Computed values

| Crystal | Space group | Case | Theory | Remark | Result |
|---|---|---|---|---|---|
| In3Al2PAs4 | R3m | - | LDA | - | electron band mass 0.04 mₑ |
| PdCuAl2 | P4/mmm | - | optB88-vdW | - | DOS within ~0.2 eV of EF 0.200 states/eV per atom; ⟨vF⟩ 11.53 10⁵ m/s |
| orthorhombic TlCsGeCl5Br | Imm2, #44 | - | PBEsol | - | orientationally averaged electronic relative permittivity εr,∞ 3.673; direction-averaged n(0) 1.916 |
| cubic GaAuYMg | F-43m, #216 | uniaxially strained by +2% along [110] | r²SCAN+SOC | doubtful | DOS within ~0.2 eV of EF 0.321 states/eV per atom; ⟨vF⟩ 8.522 10⁵ m/s |
| orthorhombic Li3Cl2At | Imm2, #44 | +2.4% biaxial (001) strain at constant perpendicular cell length | HSE06 | - | calculated energy band gap 4.2 eV |
| trigonal WNbSSe3 | P3m1, #156 | (0001) in-plane biaxial strain of -0.8% | rVV10 | - | minimum optical phonon frequency ω_min at the Γ point (imaginary modes negative) 21.30 cm^-1 |
| tetragonal Ga2CuLaAg | I-4m2, #119 | in the MgLaCuGa2 lattice | PBEsol | - | DOS within ~0.2 eV of EF 0.768 states/eV per atom; free-carrier plasma energy averaged over all directions 4.895 eV; Drude plasma frequency for light polarized in the basal plane 4.691 eV; bare c-axis plasma frequency ωp,c 5.279 eV; product of resistivity and electron mean free path, averaged over directions 11.99 10⁻¹⁶ Ω m²; product of resistivity and electron mean free path in the ab plane 12.90 10⁻¹⁶ Ω m² |
| trigonal RhIrBaO6 | P312, #149 | +1% uniaxial deformation along [0001], cell otherwise fixed | LAK | - | DOS within ~0.2 eV of EF 0.376 states/eV per atom |